Compound; Symmetry; System; Method; Remark; Result
(10-11)-oriented Co6Si6Ti surface; P6/mmm; slab thickness = 7.3 Å; r2SCAN meta-GGA; doubtful; net magnetization 0.21 μ_B/atom
CuGa3La2Zn4; P2; -; r2SCAN meta-GGA; -; "a 6.074 Å; cell parameter along the b axis 10.43 Å; lattice constant c 9.565 Å"
AsBa2SbZn; Cmc2_1; -; DFT (PBEsol); -; formation energy from the elements -0.89 eV per atom
YFeF6; Fm-3m; (001) surface, 8.2 Å film; DFT (PBEsol); -; net magnetization 0.62 μ_B/atom
In3Pd13; Amm2; neutral Pd vacancy defect (site 5 of 7), 32-atom supercell, Pd-rich conditions; DFT (PBEsol); -; defect formation enthalpy ΔHf 1.43 eV
HfPd5Si; Cmmm; -; HSE06 hybrid DFT; -; calculated electronic band gap 0.00 eV
CuGaPd2Sc4; R-3m; Al dopant on a Ga site, 1-in-4 replacement; r2SCAN meta-GGA; -; "a 4.665 Å; lattice constant c 22.87 Å; average nearest-neighbor distance at the 14-coordinate dopant site 3.034 Å; ΔV_atom/V_atom 0.252 %"
Cs2H6LiMn; P-3; neutral He interstitial, 30-atom simulation cell; r2SCAN meta-GGA; -; "calculated maximum gap around the Fermi energy 1.329 eV; calculated occupied-unoccupied gap 0.829 eV"